First-principles data

non-crystalline InGaZnO4 formed by cooling at 3 kelvin per picosecond, Ga atom (bonded to 4 O; 3.85 Å from the defect) at an O vacancy holding one H (charge -1; as H on metal; the missing O was bonded to 2 In and 1 Ga; nearest metals Ga at 1.5 Å, In at 1.8 Å, In at 2.3 Å, Zn at 3.1 Å and Zn at 3.2 Å) | r²SCAN (remark: such values missed their lab check; a learned potential made the glass; it may ionize in a larger cell; metals trap two of the electrons, and in HSE06 such forms are almost never as stable as charge +1) | nuclear quadrupole coupling constant C_Q of ⁷¹Ga 23.2 MHz | quadrupolar asymmetry parameter ηQ 0.67